Relaxed structures from a DFT study of Co on Ga's site in GaAlAs2 (P-4m2)

They can include metastable forms and reference structures, such as a clean host or a free molecule. Learned potentials proposed many of the starting structures, and made any amorphous part.

A periodic cell (Al24As48CoGa23, charge +2), relaxed in r2SCAN:
96
Lattice="8.0284 0 -11.3381 4.0142 12.0426 -5.6691 8.0284 4.0142 11.3381" pbc="T T T"
As 10.041 8.05 -12.776
As 10.034 12.045 -12.742
As 14.055 12.05 -12.741
Ga 12.035 8.042 -11.343
Ga 12.046 12.043 -11.323
As 8.026 1.878 -10.03
As 8.032 6.004 -9.924
As 12.044 6.029 -9.932
As 8.014 10.044 -9.899
As 12.029 10.037 -9.913
As 16.068 14.067 -9.896
Al 10.043 1.975 -8.52
Al 10.042 6.012 -8.515
Al 10.028 10.019 -8.493
Al 14.04 10.036 -8.507
Al 14.053 14.046 -8.495
As 6.03 4 -7.106
As 10.016 3.999 -7.111
As 6.033 8.017 -7.094
As 10.042 8.007 -7.083
As 14.047 8.03 -7.095
As 10.002 12.043 -7.105
As 14.024 12.037 -7.092
As 5.887 12.043 -6.985
Ga 8.024 4 -5.671
Ga 12.044 3.995 -5.689
Ga 8.04 8.015 -5.669
Ga 12.057 8.017 -5.661
Ga 12.017 12.045 -5.669
Ga 16.033 12.038 -5.677
Ga 8.02 12.043 -5.637
As 4.017 10.169 -4.354
As 4.017 6.038 -4.255
As 8.04 6.01 -4.257
As 8.023 10.028 -4.255
As 12.034 10.032 -4.258
As 16.051 10.037 -4.253
As 16.056 14.042 -4.252
As 12.036 14.052 -4.255
As 4 1.998 -4.229
As 8.03 2.005 -4.24
As 12.05 5.99 -4.245
Al 18.056 10.052 -2.85
Al 6.019 2.019 -2.83
Al 6.032 6.031 -2.849
Al 10.044 6.023 -2.836
Al 14.076 6.029 -2.834
Al 10.037 10.039 -2.839
Al 14.042 10.041 -2.849
Al 6.031 10.071 -2.843
Al 14.039 14.052 -2.839
Al 18.054 14.088 -2.848
As 2.023 4.026 -1.425
As 6.041 4.03 -1.427
As 10.066 4.017 -1.428
As 5.997 8.043 -1.445
As 10.028 8.035 -1.432
As 14.034 8.029 -1.428
As 10.032 12.044 -1.427
As 14.044 12.043 -1.43
As 14.184 4.02 -1.314
Ga 4.037 4.027 -0.006
Ga 8.05 4.021 0.004
Ga 12.051 4.018 0.034
Ga 8.021 8.046 -0.022
Ga 12.026 8.04 -0.006
Ga 16.055 8.028 -0.048
Ga 8.053 12.049 0.018
Ga 12.038 12.035 -0.011
Ga 16.041 12.049 -0.011
As 4.012 2.017 1.411
As 8.018 6.036 1.402
As 12.04 6.033 1.415
As 8.019 10.037 1.418
As 12.034 10.041 1.417
As 12.04 14.054 1.407
Al 6.023 2.007 2.833
Al 6.018 6.031 2.824
Al 10.02 6.032 2.824
Al 14.036 5.99 2.822
Al 10.028 10.034 2.824
Al 14.042 10.023 2.817
Al 10.067 14.043 2.846
Al 14.013 14.037 2.846
As 6.018 4.019 4.229
As 10.025 4.021 4.231
As 10.03 8.033 4.243
As 10.022 12.042 4.25
Ga 12.042 12.054 5.63
Ga 8.019 4.017 5.651
Ga 12.016 4.015 5.669
Ga 8.019 8.04 5.659
Ga 12.028 8.025 5.657
As 8.028 6.019 7.076
Al 10 6.035 8.515
Co 8.026 4.017 11.334

A periodic cell (Al24As48CoGa23, charge -2, atomic moments summing to 1.8 μB), relaxed in r2SCAN:
96
Lattice="8.0284 0 -11.3381 4.0142 12.0426 -5.6691 8.0284 4.0142 11.3381" pbc="T T T"
Al 10.1 10.027 -14.213
As 10.029 8.034 -12.763
As 10.035 12.04 -12.781
As 14.038 12.038 -12.783
Ga 12.036 12.044 -11.357
Ga 8.034 3.962 -11.272
Ga 8.034 8.034 -11.326
Ga 12.04 8.023 -11.347
Ga 8.051 12.044 -11.336
As 8.049 1.935 -9.935
As 8.022 6.027 -9.912
As 12.037 6.019 -9.912
As 8.02 10.041 -9.911
As 12.046 10.035 -9.922
As 16.046 14.037 -9.933
Al 6.078 2.019 -8.528
Al 9.998 2.023 -8.518
Al 6.024 6.042 -8.487
Al 10.025 6.028 -8.498
Al 14.05 10.038 -8.501
Al 6.024 10.102 -8.459
Al 10.035 10.052 -8.512
As 6.014 4.02 -7.091
As 10.041 4.023 -7.083
As 10.019 8.046 -7.097
As 14.05 8.03 -7.082
As 5.999 8.05 -7.087
As 10.035 12.046 -7.082
As 14.065 12.049 -7.087
As 5.901 12.039 -7.004
Ga 4.021 4.016 -5.654
Ga 8.024 4.023 -5.674
Ga 12.033 4.027 -5.655
Ga 8.004 8.049 -5.669
Ga 12.024 8.034 -5.676
Ga 7.961 12.045 -5.723
Ga 12.045 12.046 -5.678
Ga 16.082 12.052 -5.664
Ga 4.014 8.094 -5.601
As 8.024 2.009 -4.254
As 4.023 10.15 -4.313
As 4.004 2.006 -4.241
As 4.006 6.022 -4.243
As 8.014 6.032 -4.246
As 12.039 6.043 -4.245
As 12.041 10.04 -4.245
As 16.056 10.035 -4.239
As 8.018 10.052 -4.245
As 12.043 14.051 -4.245
As 16.068 14.06 -4.245
Al 5.964 10.029 -2.874
Al 2.013 1.938 -2.786
Al 6.017 1.999 -2.838
Al 10.031 2.015 -2.841
Al 2.01 6.008 -2.816
Al 6.007 6.02 -2.827
Al 10.025 6.022 -2.837
Al 14.036 5.99 -2.816
Al 10.022 10.036 -2.839
Al 14.049 10.022 -2.819
Al 14.062 14.05 -2.837
As 1.985 3.997 -1.419
As 5.998 4.007 -1.419
As 10.015 4.018 -1.417
As 14.048 4.003 -1.44
As 6.024 8.034 -1.422
As 10.037 8.028 -1.415
As 14.068 8.016 -1.409
As 10.033 12.045 -1.421
As 14.051 12.042 -1.417
Ga 3.986 3.998 0.006
Ga 8.009 4.013 -0.007
Ga 12.066 4.013 -0.042
Co 15.947 4.057 -0.031
Ga 8.022 8.019 0.003
Ga 12.057 8.021 0.005
Ga 8.003 12.04 -0.02
Ga 12.042 12.054 0.012
As 4.005 1.993 1.427
As 8.035 6.014 1.434
As 12.059 6.011 1.422
As 8.028 10.035 1.422
As 12.043 10.037 1.428
As 12.042 14.052 1.439
Al 6.01 2.012 2.831
Al 6.018 6.021 2.84
Al 10.056 6.019 2.837
Al 10.035 10.049 2.846
Al 10.013 14.076 2.84
As 6.02 4.018 4.259
As 10.044 4.013 4.254
As 10.039 8.031 4.251
As 10.055 12.055 4.251
Ga 8.033 4.014 5.684
Ga 8.035 8.017 5.686
As 8.031 6.017 7.111

A periodic cell (Al12As24CoGa11, charge +2), relaxed in HSE06 with forces of up to 0.12 eV/Å left:
48
Lattice="-4.0142 -8.0284 -5.6691 4.0142 -8.0284 5.6691 -8.0284 4.0142 5.6691" pbc="T T T"
Co -4.013 -8.033 -5.632
Al -6.036 -6.039 -2.836
As -2.021 -12.033 -1.411
As -6.003 -8.038 -1.421
As -2.002 -8.039 -1.411
As -6.041 -4.021 -1.427
As -2.037 -4.02 -1.441
Ga -4.006 -8.026 0.006
Ga -8.041 -4.027 0.024
Ga -4.028 -4.024 -0.005
As -0.018 -14.06 1.395
As -4.023 -10.039 1.439
As 0.014 -10.031 1.448
As -8.024 -6.037 1.421
As -4.008 -6.019 1.424
As 0.012 -6.015 1.432
As -8.033 -2 1.412
As -4.016 -2.012 1.419
As 0.015 -2.014 1.383
Al -6.047 -10.023 2.832
Al -2.006 -10.042 2.834
Al -10.037 -6.015 2.819
Al -6.01 -6.02 2.831
Al -1.997 -6.016 2.832
Al -10.038 -2.039 2.814
Al -6.026 -2.026 2.821
Al -2 -1.997 2.808
As -6.014 -8.028 4.247
As -1.979 -8.031 4.241
As -6.019 -4.016 4.242
As -1.999 -4.001 4.229
As -6.02 -0.01 4.231
As -6.08 -12.044 4.273
As 2.058 -8.004 4.273
Ga -8.023 -8.014 5.642
Ga -4.008 -4.007 5.647
Ga -8.038 -0.023 5.617
Ga -4.013 0.002 5.644
Ga -3.996 -8.03 5.653
Ga 0.009 -8.022 5.709
Ga -8.012 -4.012 5.658
Ga -0.016 -3.999 5.669
As -4.011 -6.018 7.068
As -0.015 -5.997 7.106
As -4.012 -2.004 7.07
Al -5.987 -6.031 8.497
Al -2.042 -6.032 8.503
Al -5.998 -1.975 8.49

A periodic cell (Al12As24CoGa11, charge +1, net moment 1 μB), relaxed in HSE06:
48
Lattice="-4.0142 -8.0284 -5.6691 4.0142 -8.0284 5.6691 -8.0284 4.0142 5.6691" pbc="T T T"
Al -6.03 -6.045 -2.864
As -2.023 -12.039 -1.421
As -6.017 -8.038 -1.43
As -2.014 -8.036 -1.429
As -6.002 -4.026 -1.446
As -2.003 -4.021 -1.445
Ga -8.019 -8.039 0.006
Ga -4.017 -8.026 -0.003
Ga -8.004 -4.029 -0.018
Ga -4.003 -4.027 -0.02
Co -0.004 -0.006 -0.002
As 0.003 -14.064 1.385
As -4.027 -10.037 1.433
As -0.002 -10.025 1.439
As -8.009 -6.031 1.419
As -4.009 -6.021 1.416
As 0.004 -6.024 1.422
As -8.009 -2.012 1.411
As -4.014 -2.012 1.391
As 0.011 -2.006 1.382
Al -2.018 -10.031 2.835
Al -10.033 -6.015 2.805
Al -6.008 -6.019 2.833
Al -2.008 -6.018 2.827
Al 2.002 -6.027 2.847
Al -10.027 -2.029 2.8
Al -6.005 -2.018 2.818
Al -2.007 -1.996 2.798
Al -6.031 -10.04 2.864
Al 2.007 -10.014 2.851
As -6.015 -4.013 4.243
As -2.008 -4.006 4.228
As -6.002 -0.015 4.24
As -6.034 -12.041 4.317
As -6.02 -8.022 4.258
As -2.03 -8.022 4.252
As 2.026 -8.015 4.312
Ga -8.036 -8.011 5.645
Ga -0.022 -8.026 5.649
Ga -8.026 -4.014 5.646
Ga -8.019 -0.01 5.629
Ga -4.022 -8.018 5.685
Ga -4.009 -4.004 5.665
Ga -0.018 -4 5.668
As -4.017 -6.002 7.106
As -0.024 -6.01 7.093
As -4.014 -2.019 7.11
Al -2.025 -6.013 8.53

A periodic cell (Al12As24CoGa11, charge -1, net moment 3 μB), relaxed in HSE06:
48
Lattice="-4.0142 -8.0284 -5.6691 4.0142 -8.0284 5.6691 -8.0284 4.0142 5.6691" pbc="T T T"
Co -4.011 -8.028 -5.664
Al -2.033 -10.053 -2.844
Al -5.993 -6.005 -2.85
Al -2.032 -6 -2.844
As -1.999 -12.056 -1.43
As -6.025 -8.026 -1.441
As -2.003 -8.026 -1.444
As -6.021 -4.008 -1.422
As -1.994 -4.002 -1.425
Ga -0.004 -12.07 0.023
Ga -4.011 -8.027 -0.018
Ga -0.008 -8.028 -0.005
Ga -8.051 -4.012 -0.027
Ga -4.005 -4.001 -0.007
Ga 0.003 -3.989 0.022
As 0.005 -14.078 1.408
As -4.01 -10.032 1.409
As 0.003 -10.038 1.41
As -8.035 -6.019 1.419
As -4.013 -6.019 1.412
As -0.001 -6.021 1.413
As -8.037 -2.01 1.42
As -4.008 -1.999 1.422
As 0.003 -1.982 1.407
Al -6.01 -10.063 2.84
Al -2.002 -10.036 2.827
Al 1.996 -10.009 2.846
Al 1.998 -6.052 2.845
Al -6.025 -6.027 2.829
Al -2.005 -6.026 2.833
Al -6.023 -2.002 2.826
Al -1.978 -2.02 2.823
As -6.033 -8.036 4.236
As -2.015 -8.033 4.243
As -6.023 -4.014 4.237
As -2.013 -4.021 4.249
As -6.026 0.005 4.236
As -6.051 -12.043 4.257
As 2.043 -8.031 4.261
Ga 0.024 -8.03 5.637
Ga -4.025 -8.029 5.668
Ga -4.018 -4.02 5.68
Ga 0.01 -4.024 5.667
Ga -4.015 0 5.664
As -4.016 -6.029 7.099
As 0.008 -6.033 7.086
As -4.016 -2.005 7.092
Al -1.992 -5.995 8.509

A periodic cell (Al12As24CoGa11, charge -2, net moment 2 μB), relaxed in HSE06 with forces of up to 0.11 eV/Å left:
48
Lattice="-4.0142 -8.0284 -5.6691 4.0142 -8.0284 5.6691 -8.0284 4.0142 5.6691" pbc="T T T"
Al -5.942 -5.999 -2.869
Al -2.041 -10.068 -2.843
Al -2.045 -5.986 -2.841
As -2 -8.027 -1.452
As -1.986 -12.071 -1.423
As -6.018 -8.023 -1.446
As -6.012 -4.009 -1.422
As -1.972 -3.988 -1.418
Ga -8.071 -4.006 -0.052
Ga -8.02 -8.027 -0.002
Ga -4.006 -8.026 -0.02
Ga -0.013 -8.029 -0.007
Ga -3.992 -3.991 -0.015
Ga -0.009 -12.122 0.061
Ga 0.01 -3.941 0.059
As 0.037 -14.152 1.386
As -4.011 -10.032 1.41
As -0.005 -10.048 1.39
As -8.034 -6.011 1.419
As -4.011 -6.013 1.414
As -0.009 -6.011 1.395
As -8.036 -2.013 1.429
As -3.991 -1.997 1.43
As 0.035 -1.917 1.394
Al -1.997 -10.038 2.827
Al 1.98 -10.007 2.834
Al 1.982 -6.056 2.833
Al -6.028 -6.036 2.831
Al -2 -6.026 2.834
Al -6.014 -1.988 2.827
Al -1.931 -2.02 2.809
Al -6.001 -10.1 2.868
As -6.045 -8.046 4.241
As -2.032 -8.033 4.248
As 1.992 -8.031 4.21
As -6.02 -4.013 4.233
As -6.022 0.016 4.243
As -6.108 -12.043 4.316
As -2.012 -4.019 4.252
Ga 0.022 -8.028 5.628
Co 3.907 -8.037 5.618
Ga -4.039 -8.031 5.676
Ga -4.017 -4.022 5.687
Ga 0.019 -4.033 5.668
As -4.008 -6.029 7.112
As 0.022 -6.037 7.095
As -4.007 -2.006 7.102
Al -1.975 -5.958 8.535

A periodic cell (Al12As24CoGa11, charge -4), relaxed in HSE06 with forces of up to 0.12 eV/Å left:
48
Lattice="-4.0142 -8.0284 -5.6691 4.0142 -8.0284 5.6691 -8.0284 4.0142 5.6691" pbc="T T T"
Al -5.962 -5.991 -2.885
Al -2.061 -5.987 -2.867
Al -2.032 -10.07 -2.84
As -6.015 -8.019 -1.47
As -2.007 -8.02 -1.465
As -1.981 -12.067 -1.427
As -6.012 -3.997 -1.435
As -1.98 -3.986 -1.444
Ga -3.989 -12.064 0.01
Ga -8.006 -8.026 0.013
Ga -4.005 -8.023 -0.008
Ga -0.006 -8.03 0.005
Ga -8.055 -4.006 -0.038
Ga -3.983 -3.988 0.004
Ga 0.014 -3.986 0.043
Ga 0.009 -12.093 0.066
Co 0.002 -0.082 0.058
As 0.008 -14.123 1.362
As -4.028 -10.031 1.381
As -0.013 -10.037 1.405
As -8.048 -6.01 1.411
As -4.034 -6.013 1.397
As -0.023 -6.024 1.407
As -8.046 -2.025 1.425
As -4.012 -1.982 1.405
As 0.005 -2.02 1.447
Al -6 -10.074 2.848
Al -2.018 -10.031 2.81
Al 1.982 -6.072 2.845
Al -6.028 -6.023 2.817
Al -2.024 -6.031 2.82
Al -6.012 -1.992 2.814
Al -1.976 -2.031 2.819
Al 1.983 -9.966 2.854
As -6.03 -8.027 4.232
As -2.034 -8.032 4.234
As -6.016 -4.007 4.229
As -2.021 -4.033 4.24
As -6.017 0.015 4.234
As -6.084 -12.019 4.283
As 2.076 -8.013 4.273
Ga 0.048 -8.021 5.617
Ga -4.025 -8.03 5.704
Ga -4.006 -4.024 5.707
As -4.028 -6.021 7.114
As -0.002 -6.041 7.08
As -4.025 -2.002 7.099
Al -1.986 -5.955 8.529

A periodic cell (Al12As24CoGa11, charge -3, net moment 1 μB), relaxed in HSE06:
48
Lattice="-4.0142 -8.0284 -5.6691 4.0142 -8.0284 5.6691 -8.0284 4.0142 5.6691" pbc="T T T"
Al -5.949 -6.009 -2.871
Al -2.043 -10.062 -2.843
Al -2.044 -5.99 -2.842
As -1.97 -12.069 -1.439
As -6.018 -8.022 -1.446
As -2.012 -8.025 -1.447
As -6.007 -4.003 -1.427
As -1.954 -3.988 -1.432
Ga -3.978 -12.066 -0.002
Ga -8.001 -8.025 0.025
Ga -4.013 -8.024 -0.001
Ga -0.03 -8.03 0.001
Ga -8.07 -4.005 -0.049
Ga -3.971 -3.99 -0.01
Ga 0.011 -12.123 0.071
Ga 0.031 -3.94 0.073
As 0.032 -14.153 1.393
As -4.024 -10.033 1.4
As -0.008 -10.047 1.388
As -8.035 -5.999 1.424
As -4.016 -6.018 1.408
As -0.012 -6.017 1.392
As -8.032 -2.025 1.436
As -3.997 -1.986 1.415
As 0.028 -1.913 1.399
Al -2.004 -10.025 2.816
Al 1.979 -10.003 2.831
Al 1.976 -6.061 2.833
Al -6.023 -6.046 2.831
Al -2.005 -6.043 2.83
Al -6.006 -1.978 2.829
Al -1.941 -2.007 2.806
Al -6.004 -10.087 2.863
As -6.031 -8.044 4.244
As -2.039 -8.038 4.246
As 1.969 -8.034 4.212
As -6.033 -4.011 4.232
As -2.009 -4.022 4.239
As -6.102 -12.043 4.3
As -6.009 0.014 4.25
Ga 0.008 -8.027 5.641
Co 3.905 -8.036 5.595
Ga -4.024 -8.034 5.703
Ga -4.024 -4.022 5.682
As -4.013 -6.018 7.111
As 0.014 -6.044 7.088
As -4.018 -2.017 7.101
Al -1.975 -5.971 8.534

A periodic cell (Al12As24CoGa11, net moment 4 μB), relaxed in HSE06 with forces of up to 0.11 eV/Å left:
48
Lattice="-4.0142 -8.0284 -5.6691 4.0142 -8.0284 5.6691 -8.0284 4.0142 5.6691" pbc="T T T"
Co -4.007 -8.026 -5.655
Al -6.023 -6.026 -2.848
As -2.007 -12.04 -1.428
As -6.022 -8.031 -1.433
As -2.013 -8.031 -1.435
As -6.013 -4.019 -1.433
As -2.004 -4.018 -1.437
Ga -4.017 -8.032 -0.002
Ga -8.028 -4.022 -0.015
Ga -4.007 -4.014 -0.006
As -0.008 -14.067 1.385
As -4.018 -10.039 1.428
As 0.009 -10.028 1.429
As -8.023 -6.024 1.418
As -4.008 -6.023 1.415
As 0.008 -6.026 1.423
As -8.026 -2.012 1.411
As -4.017 -2.005 1.411
As 0.001 -1.989 1.379
Al -6.027 -10.045 2.848
Al -2.004 -10.036 2.835
Al 2.018 -10.022 2.848
Al -10.043 -6.021 2.816
Al -6.015 -6.021 2.829
Al -2.002 -6.022 2.832
Al 2.015 -6.027 2.844
Al -10.041 -2.014 2.813
Al -6.022 -2.014 2.824
Al -2.002 -2.003 2.815
As -6.022 -8.026 4.239
As -2.014 -8.029 4.243
As -6.025 -4.016 4.237
As -2.005 -4.009 4.233
As -6.02 -0.009 4.233
As -6.053 -12.045 4.286
As 2.043 -8.021 4.292
Ga -8.026 -8.021 5.667
Ga -4.02 -8.027 5.671
Ga -0.001 -8.026 5.659
Ga -8.031 -4.014 5.662
Ga -4.014 -4.012 5.663
Ga 0 -4.012 5.667
Ga -8.025 -0.005 5.663
Ga -4.017 -0.002 5.666
As -4.013 -6.016 7.09
As -0.013 -6.016 7.093
As -4.011 -2.01 7.088
Al -2.017 -6.016 8.517

A periodic cell (Al12As24CoGa11, net moment 2 μB), relaxed in HSE06:
48
Lattice="-4.0142 -8.0284 -5.6691 4.0142 -8.0284 5.6691 -8.0284 4.0142 5.6691" pbc="T T T"
Al -6.022 -6.013 -2.838
As -2.017 -12.064 -1.429
As -6.026 -8.028 -1.433
As -1.999 -8.029 -1.431
As -6.013 -4.004 -1.417
As -1.998 -3.99 -1.432
Ga -4.013 -8.022 -0.019
Ga -8.047 -4.015 -0.036
Ga -4.002 -4.01 -0.009
As -0.002 -14.091 1.443
As -0.005 -10.058 1.411
As -4.011 -10.024 1.405
As -8.028 -6.015 1.415
As -4.014 -6.02 1.414
As -0.004 -6.004 1.408
As -8.026 -2.014 1.42
As -4.01 -2.002 1.417
As 0.003 -1.961 1.439
Al -6.007 -10.067 2.833
Al -2.012 -10.036 2.827
Al 2.003 -10.003 2.829
Al 2 -6.051 2.832
Al -10.037 -6.032 2.83
Al -6.022 -6.028 2.827
Al -2.009 -6.023 2.829
Al -10.036 -2.001 2.828
Al -6.017 -2.004 2.826
Al -1.999 -2.017 2.833
As -6.027 -8.043 4.236
As -2.015 -8.031 4.245
As -6.015 -4.017 4.24
As -6.018 0.013 4.235
As -6.061 -12.039 4.275
As 2.041 -8.027 4.274
As -2.014 -4.027 4.252
Ga 0.018 -8.033 5.633
Ga -8.036 -8.075 5.655
Ga -4.022 -8.034 5.665
Co 4.014 -8.027 5.668
Ga -8.024 -4.015 5.658
Ga -4.014 -4.015 5.679
Ga -0.003 -4.019 5.672
Ga -8.022 0.046 5.661
Ga -4.013 -0.001 5.667
As -4.012 -6.029 7.097
As 0 -6.037 7.082
As -4.012 -2.007 7.1
Al -1.996 -5.989 8.503

A periodic cell (Al12As24CoGa11, charge +2), relaxed in DD-RSH-CAM with forces of up to 0.12 eV/Å left:
48
Lattice="-4.0142 -8.0284 -5.6691 4.0142 -8.0284 5.6691 -8.0284 4.0142 5.6691" pbc="T T T"
Co -3.976 -8.042 -5.491
Al -6.04 -6.014 -2.859
As -2.025 -8.029 -1.457
As -2.01 -12.014 -1.407
As -6.016 -8.032 -1.448
As -6.051 -4.016 -1.425
As -2.036 -4.046 -1.45
Ga -4.015 -12.03 0.015
Ga -4.018 -8.033 -0.016
Ga -8.092 -4.025 -0.03
Ga -4.034 -4.021 -0.018
As -0.067 -13.98 1.325
As -0.056 -2.105 1.337
As -8.044 -6.029 1.417
As -4.002 -6.027 1.418
As -8.043 -2.013 1.413
As -4.017 -2.016 1.418
As -4.018 -10.025 1.45
As 0.044 -9.988 1.484
As 0.049 -6.073 1.478
Al -10.085 -2.028 2.748
Al -6.031 -10.048 2.846
Al -1.999 -10.038 2.828
Al -10.075 -6.018 2.768
Al -6.017 -6.013 2.794
Al -1.997 -6.021 2.817
Al -6.026 -2.012 2.795
Al -2.015 -2.019 2.808
As -5.986 -8.011 4.225
As -1.957 -8.026 4.243
As -6.017 -4.015 4.22
As -1.989 -4.023 4.244
As -6.022 -0.017 4.229
As -6.177 -12.03 4.32
As 2.185 -8.025 4.419
Ga -3.98 -8.031 5.649
Ga -7.997 -7.927 5.613
Ga -8.022 -4.018 5.622
Ga -4.008 -4.002 5.638
Ga -8.039 -0.112 5.598
Ga -4.013 -0.001 5.641
Ga 0.048 -8.007 5.693
As -4.012 -6.013 7.078
As -0.045 -6 7.145
As -3.998 -2.01 7.094
Al -5.951 -5.998 8.544
Al -2.06 -5.999 8.528
Al -5.949 -2.01 8.55

A periodic cell (Al12As24CoGa11, charge +2, net moment 2 μB), relaxed in DD-RSH-CAM:
48
Lattice="-4.0142 -8.0284 -5.6691 4.0142 -8.0284 5.6691 -8.0284 4.0142 5.6691" pbc="T T T"
Al -6.034 -6.037 -2.857
As -2.016 -12.046 -1.416
As -6.02 -8.038 -1.426
As -1.998 -8.036 -1.432
As -5.994 -4.021 -1.438
As -1.998 -4.016 -1.438
Ga -4.005 -8.027 -0.028
Ga -8.006 -4.022 -0.041
Ga -3.995 -4.021 -0.027
As 0.001 -14.006 1.448
As -4.01 -10.027 1.435
As 0.003 -10.018 1.446
As -8.022 -6.026 1.421
As -4.01 -6.025 1.424
As 0.007 -6.025 1.433
As 0.002 -2.065 1.442
As -8.02 -2.016 1.422
As -4.014 -2.012 1.412
Al -6.011 -10.035 2.84
Al -2.007 -10.027 2.831
Al 2.001 -10.015 2.846
Al -10.037 -6.027 2.809
Al -6.017 -6.026 2.814
Al -2.005 -6.018 2.819
Al 1.999 -6.028 2.839
Al -10.026 -2.02 2.809
Al -6.014 -2.011 2.81
Al -2.009 -2.01 2.811
As -6.02 -4.017 4.234
As -2.012 -4.015 4.245
As -6.005 -0.012 4.241
As -5.992 -12.035 4.257
As -6.027 -8.02 4.257
As -2.045 -8.019 4.257
As 1.981 -8.016 4.278
Ga -0.026 -8.029 5.634
Ga -8.02 -4.01 5.642
Ga -8.019 -0.013 5.633
Ga -8.034 -8.007 5.653
Ga -4.034 -8.016 5.675
Ga -4.02 -4.008 5.657
Ga -0.009 -4.003 5.66
Ga -4.008 -0.014 5.662
Co -8.021 4.004 5.665
As -4.027 -6.003 7.122
As -0.019 -6.02 7.1
As -4.016 -2.022 7.125
Al -2.017 -6.011 8.51

A periodic cell (Al12As24CoGa11, charge +1, net moment 1 μB), relaxed in DD-RSH-CAM:
48
Lattice="-4.0142 -8.0284 -5.6691 4.0142 -8.0284 5.6691 -8.0284 4.0142 5.6691" pbc="T T T"
Al -6.029 -6.036 -2.856
As -2.021 -12.05 -1.42
As -6.016 -8.038 -1.437
As -2.006 -8.034 -1.439
As -5.995 -4.02 -1.444
As -2 -4.011 -1.443
Ga -0.011 -12.029 -0.014
Ga -4.011 -8.018 -0.013
Ga -8.004 -4.023 -0.022
Ga -3.997 -4.027 -0.016
As 0.007 -14.018 1.434
As -4.023 -10.026 1.428
As -0.004 -10.027 1.439
As -8.017 -6.029 1.42
As -4.012 -6.023 1.427
As 0.001 -6.02 1.418
As -8.015 -2.012 1.424
As -4.009 -2.01 1.399
As 0.01 -2.048 1.434
Al -2.019 -10.03 2.832
Al 2 -10.016 2.843
Al -10.033 -6.027 2.819
Al -6.017 -6.019 2.831
Al -2.006 -6.018 2.826
Al 1.993 -6.029 2.837
Al -10.027 -2.015 2.815
Al -6.003 -2.014 2.816
Al -2.007 -2.008 2.811
Al -6.022 -10.035 2.852
As -2.042 -8.023 4.247
As -6.017 -4.012 4.236
As -2.014 -4.014 4.235
As -6.001 -0.013 4.235
As -5.99 -12.041 4.26
As -6.024 -8.023 4.253
As 1.993 -8.017 4.264
Ga -0.022 -8.032 5.635
Ga -8.026 -4.013 5.649
Ga -8.018 -0.002 5.636
Ga -4.03 -8.022 5.685
Ga -4.016 -4.006 5.67
Ga -0.017 -4.002 5.67
Ga -4.004 -0.011 5.672
Co -8.027 4.006 5.667
As -4.021 -6.007 7.111
As -0.016 -6.021 7.093
As -4.015 -2.018 7.116
Al -2.018 -6.018 8.515

A periodic cell (Al12As24CoGa11, net moment 2 μB), relaxed in DD-RSH-CAM:
48
Lattice="-4.0142 -8.0284 -5.6691 4.0142 -8.0284 5.6691 -8.0284 4.0142 5.6691" pbc="T T T"
Co -4.012 -8.029 -5.664
Al -2.006 -10.048 -2.832
Al -6.016 -6.008 -2.834
Al -2.005 -6.002 -2.833
As -2.013 -12.068 -1.437
As -6.024 -8.024 -1.428
As -2.002 -8.024 -1.438
As -6.013 -4.002 -1.416
As -2.002 -3.989 -1.427
Ga -4.008 -8.018 -0.015
Ga -8.041 -4.007 -0.031
Ga -4.004 -4.005 -0.001
As -0.001 -10.053 1.412
As -4.01 -10.028 1.406
As -8.032 -6.013 1.419
As -4.019 -6.018 1.428
As -0.005 -6.01 1.411
As -8.028 -2.006 1.43
As -4.012 -1.996 1.427
As 0.005 -14.034 1.47
As 0.002 -2.017 1.475
Al -6.002 -10.063 2.825
Al -2.008 -10.04 2.819
Al 1.998 -10.013 2.821
Al 1.992 -6.053 2.824
Al -6.03 -6.026 2.828
Al -2.008 -6.025 2.826
Al -6.018 -1.997 2.828
Al -2.004 -2.016 2.841
As -6.021 -12.043 4.236
As -6.024 -8.042 4.231
As -2.022 -8.035 4.236
As 2.009 -8.035 4.235
As -6.024 -4.013 4.233
As -2.013 -4.028 4.247
As -6.016 0.013 4.242
Ga -8.034 -8.06 5.649
Ga 0.012 -8.035 5.624
Ga -4.022 -8.03 5.663
Ga -8.031 -4.015 5.655
Ga -4.019 -4.019 5.67
Ga 0.003 -4.025 5.666
Ga -8.026 0.034 5.66
Ga -4.012 -0.006 5.675
As -4.013 -6.025 7.101
As 0.007 -6.042 7.086
As -4.014 -2.019 7.105
Al -1.989 -5.999 8.495

A periodic cell (Al12As24CoGa11, charge -1, net moment 3 μB), relaxed in DD-RSH-CAM:
48
Lattice="-4.0142 -8.0284 -5.6691 4.0142 -8.0284 5.6691 -8.0284 4.0142 5.6691" pbc="T T T"
Al -2.028 -10.06 -2.833
Al -5.999 -5.998 -2.839
Al -2.024 -5.993 -2.833
As -2.005 -8.026 -1.452
As -1.993 -12.061 -1.43
As -6.025 -8.026 -1.444
As -6.018 -4.001 -1.424
As -1.989 -3.997 -1.424
Ga -0.001 -12.061 0.027
Ga -4.011 -8.027 -0.019
Ga -0.008 -8.026 -0.011
Co -12.04 -4.013 0.001
Ga -8.04 -4.014 -0.022
Ga -4.003 -3.998 -0.005
Ga 0.006 -4.002 0.026
As 0.005 -14.045 1.442
As -4.004 -10.032 1.41
As -0.003 -10.029 1.409
As -8.035 -6.021 1.43
As -4.014 -6.018 1.413
As -0.008 -6.029 1.418
As -8.037 -2.008 1.425
As -4.008 -2.001 1.433
As 0.003 -2.016 1.437
Al -6.005 -10.055 2.828
Al -2.001 -10.034 2.827
Al 1.988 -10.016 2.836
Al -6.021 -6.025 2.828
Al -2.01 -6.026 2.833
Al 1.993 -6.045 2.834
Al -6.024 -2.003 2.827
Al -1.983 -2.027 2.835
As -6.012 -12.042 4.222
As -6.036 -8.034 4.228
As -2.021 -8.032 4.236
As 2.003 -8.031 4.226
As -6.019 -4.015 4.232
As -6.028 0.004 4.228
As -2.018 -4.027 4.25
Ga 0.011 -8.034 5.637
Ga -4.029 -8.029 5.667
Ga -4.02 -4.023 5.685
Ga 0.011 -4.024 5.664
Ga -4.017 0.004 5.661
As -4.017 -6.034 7.107
As 0.015 -6.034 7.084
As -4.016 -2 7.093
Al -1.984 -6.003 8.498
